Zr-Pd-In compound Zr3Pd2In (#123), (110)-oriented surface, film 4.4 angstroms in thickness
functional: DFT-r2SCAN
surface energy γ: 1.44 J m⁻²

NaNdO2 (sodium neodymium oxide) (#141), (001)-oriented surface, film 5.3 angstroms in thickness
functional: CHGNet 0.3.0 (machine-learned potential)
surface energy γ: 0.48 J m⁻²